Simulation summary

compound & symmetry & theory & shortest Y–S bond length [Å] & shortest Ce–S bond length [Å] \\
\hline
CeY3S6 & P21/m & r2SCAN & 2.67 & 2.91 \\